Simulation summary

1. Ti4Co (Ibam): DFT-PBEsol atomic volume 15.3 Å3/atom
2. hexagonal GaYCO (P6_3mc, #186): DFT-PBEsol softest optical mode frequency at q = 0 (negative if unstable) 81.19 cm-1, average high-frequency dielectric constant 7.864, E_onset (α = 10 μm⁻¹) 2.846 eV, reflectance (589 nm) 27.78 %, real part of the complex refractive index at 589 nm 3.229, Im(ñ) at 589 nm 0.000
3. Fe7Pt3PdNi3 (P4mm), on the lattice of Fe7Co3PdNi3: DFT-PBEsol density of states within about 0.4 eV of the Fermi energy 0.921 states/eV per atom, spin polarization P close to the Fermi level -33.24 %, GH 139.9 GPa, isotropic Young's modulus in the Voigt–Reuss–Hill (VRH) scheme 369.0 GPa, stiffness matrix element C11 555.0 GPa, stiffness matrix element C12 164.8 GPa
4. monoclinic Ni3Ba2O8 (C2/m, #12): DFT-PBEsol (remark: doubtful: the gap is so narrow that the bands may be inverted) electron band mass 1.74 m₀